Calculated properties

Crystal  Space group  Method  Result
Hf5N4  No. 166  TM  density of electronic states g(E) within roughly 0.2 eV on either side of the Fermi level 0.477 states/eV per atom
SnSbAs2  No. 160  r2SCAN+SOC  density of electronic states g(E) within roughly 0.4 eV on either side of the Fermi level 0.394 states/eV per atom